Computed values

Si (silicon), vanadium at an interstitial site paired with a substitutional Au impurity, charge-state-specific ground-state geometry
functional: HSE06
remark: the spin is unsure
V_rel (q = 0): 9.8 Å3
min. slope of formation energy vs. (001) biaxial tensile strain across orientational variants of the defect, charge 0: -91 meV/%
biaxial strain coefficient of the defect formation energy ((001) plane, tensile positive), highest value over all orientations, charge state 0: -45 meV/%
rate of change of the formation energy with uniaxial-stress tensile strain along [110], q = 0, lowest value over orientations: -69 meV/%
strain derivative of the defect formation energy for uniaxial stress along [110] (tensile strain positive), charge state 0, maximum over defect orientations: -14 meV/%

SiH3N(CH3)2 adsorbed on Co/Si-terminated CoSi(100) precovered with 3.4 N(CH3)2 per nm², 1.17 nm² cell
functional: RPBE//rev-vdW-DF2
remark: the same calculation in rev-vdW-DF2 missed its lab check on clean surfaces; the layer rearranges into a higher form than its reference, and a lower one may exist; it may split as it lands
adsorption energy, with more negative values meaning stronger binding: 0.75 eV

SiC (F-43m), S on C's site at the C core of the 90° Shockley partial, Burgers vector 1/6⟨112⟩, line along ⟨110⟩, glide plane (111), core structure: glide set, with the double-period reconstruction, one defect per 12.3 Å of line
functional: dielectric-dependent r2SCAN hybrid on r2SCAN geometries
remark: the same calculation in r2SCAN missed its lab check in Si
binding energy to the dislocation in charge state +2 (positive = attractive): 0.92 eV

CoSi₂(111)/bilayer graphene coincidence interface with Si-terminated CoSi₂, Ta on a Si site, 1 solute per 1.10 nm², 3:7 surface-cell coincidence, twist 10.9°, graphene strain 0.1% and 0.1%
functional: r2SCAN+rVV10
remark: the same calculation in r2SCAN missed its lab check; an idealized interface, with no sites tried inside the graphene
Rice-Wang strengthening energy per solute atom (positive = strengthening, negative = embrittling), solute remaining on the CoSi₂ surface: 0.03 eV
change in work of separation per unit area, solute on the CoSi₂ fracture surface: 0.00 J m⁻²

reaction of HF₂⁻ with the SiGe oxide model cluster Ge(OH)F₂-OSiH₃ in water that breaks the Ge–O bond, associative alternative to the lowest reaction path identified, at 1 M etchant with 3 more explicit waters
functional: r2SCAN-D4/SMD//B3LYP-D4
remark: this method missed its lab check; rough, as a constrained structure stands in for a saddle
free energy of activation ΔG_act (25 °C, max. rise from reactants or any prior minimum): 41.8 kJ/mol

a-GaZnO (Ga:Zn = 1:5), Zn atom (bonded to 4 O; 3.91 Å from the defect) at an O vacancy (charge 0; the missing O was bonded to 1 Ga and 3 Zn; nearest metals Zn at 1.5 Å, Zn at 1.6 Å, Zn at 1.6 Å, Ga at 2.6 Å and Zn at 3.2 Å)
functional: LAK on r2SCAN geometries
remark: such values missed their lab check; a learned potential made the glass
⁶⁷Zn quadrupolar coupling constant C_Q: -19.7 MHz

Ge at the coincidence interface of Cu(111) with Ta-terminated WC-type TaN(0001), one solute atom per 0.66 nm², matched at 4:3 surface cells, rotated by 30°, TaN strained by -0.6% and -0.6%
functional: PBEsol
remark: not checked against measurements; an idealized interface, with no sites tried inside the TaN
E_seg,min (from a bulk Cu substitutional site, negative if bound): -0.38 eV

Au_i in amorphous W₆₄B₂₀N₁₆, largest-void insertion with ionic relaxation, mean of the per-site values
functional: RPBE on r2SCAN geometries
remark: the same calculation in r2SCAN missed its lab check; a learned potential made the glass; other atoms move most in some hops; the glass settled further at some sites; single hops understate the barrier to diffusion
lowest hopping barrier (single jump): 1.97 eV
solution energy at the transition state of the lowest-barrier hop (bulk Au reference): 3.36 eV